Simulation summary

monoclinic HfO2 (P21/c), Al on Hf's site next to a vacancy of O, charge 0, spin 1/2, on the O site with 3 Hf at a mean 2.08 Å, about C1 symmetry, nucleus: O with 1 Al at 1.91 Å and 2 Hf at 2.03 to 2.05 Å, 3.69 Å from the atom with the most spin | hybrid DFT (HSE06) | net p-electron spin within the atom's projector augmented-wave sphere 0.012 electrons
α-quartz O₂Si, vacancy-fluorine pair (V_Si–F_O), charge -2, spin 1/2, about C1 symmetry, nucleus: O with 1 Si at 1.60 Å, with the most spin | hybrid DFT (HSE06) (remark: HSE06, which gave the structure, may spread the hole too far) | net p-electron spin within the atom's projector augmented-wave sphere 0.527 electrons